Q: What does N12 give for Ti4Ir2Si3Ge (Amm2)?
A: The electronic density of states near the Fermi level (within about 0.2 eV) is 0.573 states/eV per atom.